First-principles data

Formula, Symmetry, System, Method, Result
SrCaSnO4, Cmcm, -, GW (G₀W₀@r2SCAN), calculated energy band gap 4.93 eV
Sr3Rh7Cu2, R-3m, -, r2SCAN, V/N 17.8 Å3/atom
HfTe, I41md, -, SCAN0, V/N 22.6 Å3/atom
monoclinic As₂O₈PbTi, #12, +4.5% biaxial strain in the (010) plane, vdW-DF2, electron band mass 1.22 m0